crystal & symmetry & case & functional & directionally averaged tensile surface stress [N/m] \\
\hline
Sr2Ir & Fm-3m & (331) surface, ending in Sr over Ir & r2SCAN & 1.2 \\